Simulation summary

- Y2Mo3O12 (R-3c): r2SCAN meta-GGA theoretical band gap 4.41 eV [experiment: Y2Mo3O12 (phase not stated): optical gap = 4.1 eV (undoped, sol-gel sample, absorbs water, optical absorption)]
- Ag2HgSiO4 (I-4), (213) surface: r2SCAN meta-GGA surface energy 0.42 J/m²